Simulation summary

At the r²SCAN ΔSCF on r²SCAN+rVV10 geometries level, a surface Hf atom (bonded to 4 O and 2 F, and to Cl of the adsorbate; 1.0 Å below the adsorbate-free surface's top heavy atom) beside intact adsorbed MoO2Cl2 on fluorinated monoclinic HfO2(001) with 7.6 × 10¹⁴ bridging F atoms/cm² (surface coverage 0.95 nm⁻²) (remark: its lab check passed, but had no case like this; one of several forms of this termination; the surface is metastable, as it has a lower form; partly dissociated, with a bond stretched by over 18%; less sure for a transition metal in a compound) shows a core-level Hf 4f7/2 binding-energy shift (relative to the substrate's own line) of 0.61 eV, an initial-state part of the Hf 4f7/2 shift (relative to the substrate's own line) of 0.46 eV and a final-state (screening) part of the Hf 4f7/2 shift (relative to the substrate's own line) of 0.15 eV.

At the ωB97M-V//ωB97X-D3(BJ) level, the gas-phase dissociative ionization e⁻ + B(iPr)Cl2 → BCl2 + iPr⁺ + 2 e⁻ (remark: not checked against measurements) shows a thermochemical threshold energy at 0 K of 11.53 eV.

At the CCSD(T)//ωB97X-D3(BJ) level, the gas-phase dissociation SiHMe → SiMe + H (remark: not checked against measurements) shows a bond dissociation energy at 0 K of 3.22 eV.

According to rev-vdW-DF2, RhH(PF3)3 on the Al/Rh-terminated (110) surface of RhAl (remark: some starts fell apart, so it may be short-lived) has a net Bader charge on the adsorbate of -1.00 e, a work function change on adsorption (one adsorbate per 1.77 nm²) of 0.28 eV and a highest harmonic wavenumber of the adsorbate of 1351 cm-1.

At the DFT-LDA level, m-phase ZrO2 (P21/c) containing indium at 12.5% and niobium at 12.5% of all cations (zero pressure, one Zr24In4Nb4O64 SQS) (remark: not checked against measurements) shows a shortest edge of the pseudocubic cell of 5.068 Å, a middle edge of the pseudocubic cell of 5.171 Å and a longest edge of the pseudocubic cell of 5.226 Å.

According to RPBE//rev-vdW-DF2, the reaction Rh(CH3C(O)CHC(CH2)O)(acac)* → Rh(acac)* + CH3C(O)CHC(CH2)O* on Rh(111) precovered with 2.5 I per nm² (1.57 nm² cell, acac: acetylacetonate) (remark: DFT didn't follow the whole path; the clean surface's cell may differ in width; the clean surface's value is doubtful) has an energy of the transition state less that on the clean surface, both relative to the gas of 0.57 eV.

According to HSE06 on r²SCAN+rVV10 geometries, Y-substituted wurtzite Al0.67Sc0.33N (8.33% cation-site substitution) ((0001) film, 0% biaxial strain, Al28Sc16Y4N48 SQS cell, homogeneous polarization switching via the h-BN-like structure) has a calculated band gap (at the transition state) of 2.18 eV.

According to PBEsol + transition-state theory with r²SCAN vibrations, ZrAl [Cmcm, no. 63] (Al excess of 0.2 at.%) (remark: the same calculation in r2SCAN missed its lab check on diffusion in compounds; a lower path may exist) has a Arrhenius activation energy at 300 °C of the net-transport (not tracer) diffusivity of Al (along a) of 2.32 eV, a log10 of the net-transport (not tracer) diffusivity of Al in cm²/s at 100 °C (along a) of -33.7, a log10 of the net-transport (not tracer) diffusivity of Al in cm²/s at 300 °C (along a) of -22.8 and a log10 of the net-transport (not tracer) diffusivity of Al in cm²/s at 400 °C (along a) of -19.7.

At the ωB97M-V//ωB97X-D3(BJ) level, gaseous RuF2(OH)⁻ (anion of: difluoro(hydroxo)ruthenium) (remark: a ground state's spin is unsure) shows a ground-state spin multiplicity of 5.

According to transition-state theory on optB88-vdW//r²SCAN+rVV10, MoCl5 adsorbed on a full inhibitor layer of acetylacetone (enol) (bound by Hacac → C5H7O2* + ½ H2; 2.4 per nm²), less one molecule per cell, on pristine Pt(111) (A = 1.67 nm², P = 10 Pa) (remark: not checked against measurements; its electronic state is in doubt; with estimated vibrations) has a log10 of the equilibrium fractional coverage by the intact molecule, ignoring reactions (400 °C) of 0.0.

At the a collision-limit estimate on ωB97M(2)//PBE0-D3(BJ) level, the gas-phase reaction MgCp(NHMe) → MgCp + NHMe (remark: not checked against measurements) shows a log10 of an upper bound on the high-pressure rate constant in s⁻¹ (200 °C) of -15.6, a log10 of an upper bound on the high-pressure rate constant in s⁻¹ (300 °C) of -9.7 and a log10 of an upper bound on the high-pressure rate constant in s⁻¹ (400 °C) of -5.6.

According to r²SCAN+rVV10 with HSE06 band edges, interstitial Cu in sphalerite zinc telluride (remark: a lower state may be missing; the guest may have taken a host atom's site; such peaks were too low in GaN) has an emission peak if radiative (hole capture at charge -1) of 1.59 eV.